amorphous InGaZnO4, O atom (bonded to 3 In and 1 Ga; to 2 In and 1 Ga without the defect; 2.78 Å from the defect) at interstitial H (charge -1; as H on metal; nearest metals Zn at 1.8 Å, In at 2.0 Å, Ga at 2.8 Å, Ga at 3.1 Å and In at 3.2 Å) by r²SCAN (remark: such values missed their lab check; a learned potential made the glass; usually not the lowest form at this charge) => ¹⁷O C_Q -3.96 MHz, asymmetry parameter η of the electric field gradient tensor 0.42